DFT results

compound	symmetry	method	n(Ga 4s) per atom summed over filled states	gallium 4s band centre (filled states only, Fermi level at zero) [eV]	n(Ga 4p) per atom summed over filled states	gallium 4p band centre (filled states only, Fermi level at zero) [eV]
Ga₆La₂Ru	Fm3̄m	r²SCAN	1.1	-6.12	1.9	-2.91